Simulation summary

Calculations on Cs$_3$TaO$_8$ in #121 with LDA (remark: doubtful) yield a hole mass (harmonic mean over directions) of 4.489 m_e. With rev-vdW-DF2, we obtain for Ge$_2$Bi$_2$Te$_5$ in #160 (remark: doubtful: the gap is so narrow that the bands may be inverted) a hole mass (harmonic mean over directions) of 0.335 m_e. With GGA-PBEsol, we obtain for Al$_2$PAs in #115 (+2% [110] uniaxial strain, lateral dimensions fixed) (remark: doubtful) a static dielectric constant of 11. Calculations on W$_2$Mo$_2$S$_3$Se$_5$ in #6 with PBE+D3(BJ) (remark: doubtful) yield a mean electron effective mass of 0.60 electron masses.